Calculated properties

Q: What does DFT (r2SCAN) give for LiLaZn4Ge4 (space group P4mm) (remark: doubtful: it includes the strain energy of another functional's geometry)?
A: The E_form is -0.29 eV/atom.